Y5Bi4Se [I4/m, #87] by PBEsol → V/N 28.9 Å^3/atom